DFT results

compound; space group; method; volume [Å³/atom]
ScSi₂TaO₈; I4̄m2, tetragonal; vdW-DF2; 11.0